CuCo2O4 (I41/amd, No. 141) by r2SCANh → Eg (r2SCANh) 1.84 eV; vs experiment: CuCo2O4 (spinel, Fd-3m): optical gap 1.38 eV (powder, direct transition, 32 nm crystallites, diffuse reflectance)
Ni3Fe5AlCr3O15N (Cm) by r2SCANh → Eg (r2SCANh) 2.19 eV, difference between the direct and fundamental band gaps (r2SCANh) 0.22 eV
Cu2Cd3O5 (C2/c, No. 15) by r2SCANh → Eg (r2SCANh) 0.78 eV, difference between the direct and fundamental band gaps (r2SCANh) 0.33 eV